Simulation summary

Ag$_{2}$Rb$_{2}$SiTe$_{4}$ (#72) by r2SCAN+rVV10 -> energy of formation -0.57 eV/atom
BeBaSiO$_{4}$ (#216) by r²SCAN -> energy of formation -3.15 eV/atom
Ti$_{4}$LiK$_{3}$O$_{10}$ (#8) by r2SCAN+rVV10 -> energy of formation -2.97 eV/atom
NiHgK$_{2}$F$_{6}$ (#225) by r2SCAN+U -> energy of formation -2.40 eV/atom
chromium(II,III) fluoride (#69) by r2SCAN+U -> energy of formation -2.84 eV/atom
Mn$_{7}$Rb$_{6}$F$_{20}$ (#12) by r2SCAN+U -> energy of formation -2.99 eV/atom
Zr$_{3}$O (#204) by PBE -> energy of formation -1.17 eV/atom
BaGeTeO$_{6}$ (#188) by r2SCAN+rVV10 -> energy of formation -2.02 eV/atom